First-principles data

CdIrSn2 (#63) | PBEsol | electronic density of states near the Fermi level (within about 0.4 eV): 0.331 states/eV per atom
NbV2Sn2S10 (#164), substitutional Hf on the Sn site, substituted fraction x = 1/6 | r²SCAN | electronic density of states near the Fermi level (within about 0.4 eV): 0.395 states/eV per atom | spin polarization around the Fermi energy: 67.87 % | net magnetic moment of the simulation cell (spin only): 7.283 Bohr magnetons | maximum site-projected spin moment: 1.267 Bohr magnetons